DFT results

compound	symmetry	system	functional	adsorption energy of intact H<sub>2</sub> (r²SCAN) [eV]
V<sub>3</sub>GaN	Cmcm	(130) surface	r²SCAN	-0.50
BaTa<sub>2</sub>O<sub>6</sub>	P-31m	(10-11) surface	r²SCAN	-0.11
HfSnO<sub>4</sub>	Cmmm	(100) surface	r²SCAN	-0.17
La<sub>11</sub>V<sub>4</sub>O<sub>26</sub>	P-1	(010) surface	r²SCAN	-0.10
Gd<sub>4</sub>Ni<sub>3</sub>C<sub>5</sub>	C2/m	(001) surface	r²SCAN	-0.24
CeIr<sub>3</sub>	R-3m	(0001) surface	r²SCAN	-0.24
CuAl<sub>2</sub>O<sub>4</sub>	Fd-3m	(100) surface	r²SCAN	-0.07
geikielite (MgTiO3)	R-3	(01-12) surface	r²SCAN	-0.15
orthorhombic perovskite CaVO<sub>3</sub>	-	(120) surface	r²SCAN	-0.11
CaZnSi	P-6m2	(10-11) surface	r²SCAN	-0.09
PbLa3I3	I4132	(100) surface	r²SCAN	-0.22
Ca7Al3N2	Cmmm	(100) surface	r²SCAN	-0.06